{"compound": "Li2Sn2O5", "space_group": "C2/m", "method": "DFT-r2SCAN", "volumetric mass density [g/cm³]": 5.37, "energy above the convex hull of competing phases [meV per atom]": 106, "cohesive energy (E_coh) [eV atom⁻¹]": 4.54}
{"compound": "Y2TcH5", "space_group": "I4mm", "method": "DFT-r2SCAN", "volumetric mass density [g/cm³]": 5.21, "energy above the convex hull of competing phases [meV per atom]": 33, "cohesive energy (E_coh) [eV atom⁻¹]": 3.90, "DOS at the Fermi level [per eV per atom]": 0.05}
{"compound": "CsPbClF2", "space_group": "P4mm", "method": "DFT-PBEsol", "volumetric mass density [g/cm³]": 5.07}
{"compound": "AgS2", "space_group": "Cc", "method": "DFT-r2SCAN", "volumetric mass density [g/cm³]": 4.39, "cohesive energy (E_coh) [eV atom⁻¹]": 2.93}
{"compound": "TlInS2", "space_group": "C2/c", "method": "r2SCAN+rVV10", "volumetric mass density [g/cm³]": 5.90, "energy above the convex hull of competing phases [meV per atom]": 35, "cohesive energy (E_coh) [eV atom⁻¹]": 3.47}
{"compound": "Tl3O2", "space_group": "P-3m1", "method": "r2SCAN+rVV10", "volumetric mass density [g/cm³]": 10.69, "energy above the convex hull of competing phases [meV per atom]": 142, "cohesive energy (E_coh) [eV atom⁻¹]": 3.12, "DOS at the Fermi level [per eV per atom]": 0.54}
{"compound": "Sr2Pd2Pt2P3", "space_group": "I-4m2", "method": "DFT-r2SCAN", "volumetric mass density [g/cm³]": 8.50, "energy above the convex hull of competing phases [meV per atom]": -4, "cohesive energy (E_coh) [eV atom⁻¹]": 4.74, "DOS at the Fermi level [per eV per atom]": 0.33}
{"compound": "Ba2OBr2", "space_group": "P-3m1", "method": "optB86b-vdW", "volumetric mass density [g/cm³]": 4.79, "energy above the convex hull of competing phases [meV per atom]": 298}
{"compound": "ilmenite-type CuVO3", "space_group": "R-3", "method": "DFT-r2SCAN", "volumetric mass density [g/cm³]": 5.47, "energy above the convex hull of competing phases [meV per atom]": -7, "cohesive energy (E_coh) [eV atom⁻¹]": 5.33}
{"compound": "Ti3Be2B4C2", "space_group": "P-3m1", "method": "DFT-r2SCAN", "volumetric mass density [g/cm³]": 4.13, "energy above the convex hull of competing phases [meV per atom]": 42, "cohesive energy (E_coh) [eV atom⁻¹]": 6.43, "DOS at the Fermi level [per eV per atom]": 0.27}
{"compound": "Sc5Zr3In4N4", "space_group": "P3m1", "method": "DFT-PBEsol", "volumetric mass density [g/cm³]": 6.24, "DOS at the Fermi level [per eV per atom]": 0.35}
{"compound": "Y8Ru4N3", "space_group": "P4mm", "method": "r2SCAN+rVV10", "volumetric mass density [g/cm³]": 6.86, "energy above the convex hull of competing phases [meV per atom]": 66, "cohesive energy (E_coh) [eV atom⁻¹]": 6.00, "DOS at the Fermi level [per eV per atom]": 0.48}
{"compound": "Ni6SbTe2", "space_group": "I4mm", "method": "DFT-r2SCAN", "volumetric mass density [g/cm³]": 8.89, "energy above the convex hull of competing phases [meV per atom]": 36, "cohesive energy (E_coh) [eV atom⁻¹]": 4.02, "DOS at the Fermi level [per eV per atom]": 0.63}
{"compound": "ZrSCl6", "space_group": "P-1", "method": "r2SCAN+rVV10", "volumetric mass density [g/cm³]": 2.52, "cohesive energy (E_coh) [eV atom⁻¹]": 3.54}
{"compound": "Y4MgSi3", "space_group": "P-31m", "method": "DFT-r2SCAN", "volumetric mass density [g/cm³]": 4.08, "cohesive energy (E_coh) [eV atom⁻¹]": 4.70, "DOS at the Fermi level [per eV per atom]": 0.27}
{"compound": "TiSnO4", "space_group": "I-4m2", "method": "DFT-r2SCAN", "volumetric mass density [g/cm³]": 5.06, "energy above the convex hull of competing phases [meV per atom]": 82, "cohesive energy (E_coh) [eV atom⁻¹]": 5.73}